DFT results

- Cu3Ni2Zr (space group Cmmm): r²SCAN lattice parameter along the a axis 4.738 Å, b-axis lattice constant 8.203 Å, c-axis lattice parameter 4.048 Å, ρ_calc 8.428 g/cm3, mean NN distance 2.454 Å, mean interatomic distance between zirconium and its 6 nearest neighbouring atoms 2.735 Å
- anti-CdI2-type Ti2O (space group P-3m1), As substituting for Ti, 1 in 18: r²SCAN lattice parameter along the a axis 2.935 Å, c-axis lattice parameter 4.926 Å, average distance from the dopant site to its 3 nearest neighbors 2.481 Å, relative change in mean atomic volume 1.196 %
- Cu4O3 (space group I4_1/amd), S substitutional on Cu (2-fold site), substitution level 1/16: r²SCAN lattice parameter along the a axis 5.804 Å, c-axis lattice parameter 9.892 Å, average distance from the dopant site to its 2 nearest neighbors 1.970 Å, relative change in mean atomic volume 0.477 %
- InTi2N (space group R-3m), Sn substitutional on In, substitution level 1/7: r²SCAN lattice parameter along the a axis 3.072 Å, c-axis lattice parameter 21.07 Å, average distance from the dopant site to its 12 nearest neighbors 3.030 Å, relative change in mean atomic volume -0.002 %
- Bi2PdSrO6 (space group R3), Pt substitutional on Pd, substitution level 1/4: r²SCAN lattice parameter along the a axis 5.924 Å, average distance from the dopant site to its 6 nearest neighbors 2.038 Å
- Hg2Cd3SeTe4 (space group R3m): r²SCAN lattice parameter along the a axis 4.586 Å, c-axis lattice parameter 56.05 Å
- LiAlMo2O8 (lithium aluminum molybdate) (space group P-1): HSE06 lattice parameter along the a axis 6.627 Å, b-axis lattice constant 6.993 Å, c-axis lattice parameter 7.302 Å
- FeV3Hf2 (space group R-3m), Ta substitutional on Hf, substitution level 1/8: r²SCAN lattice parameter along the a axis 5.138 Å, c-axis lattice parameter 12.01 Å, average distance from the dopant site to its 16 nearest neighbors 2.984 Å, relative change in mean atomic volume -0.858 %